| formula | space group | functional | density of states at the Fermi energy [per eV per atom] |
|---|---|---|---|
| NiRhSe4 | #10 | r2SCAN+rVV10 | 0.31 |
| HfPdIn5 | #123 | DFT-r2SCAN | 0.35 |
| SrNi2Fe2O7 | #139 | r2SCAN+U | 0.19 |
| Sc3Ta2WC6 | #12 | DFT-r2SCAN | 0.19 |
| AcC2 | #139 | DFT-r2SCAN | 0.32 |
| V4Mo5Cr | P4/mmm | DFT-r2SCAN | 0.55 |
| Zr4CAs2N | #164 | DFT-r2SCAN | 0.37 |
| Ni2Pd2Zn3 | R-3m | DFT-r2SCAN | 0.49 |
| Y2Pd4Ga3 | #64 | DFT-r2SCAN | 0.49 |
| Y4ZrCu5 | #123 | DFT-r2SCAN | 0.65 |
| Mg8Al3 | P-1 | DFT-r2SCAN | 0.35 |
| Cs2Pa3UO12 | #166 | DFT-r2SCAN | 0.53 |
| Mg6Rh5Cu | Immm | DFT-r2SCAN | 0.39 |
| Ca2PtGa7 | #115 | DFT-r2SCAN | 0.29 |
| Y2Al | #194 | DFT-r2SCAN | 1.05 |
| YNi5Al | Pnma | DFT-r2SCAN | 0.66 |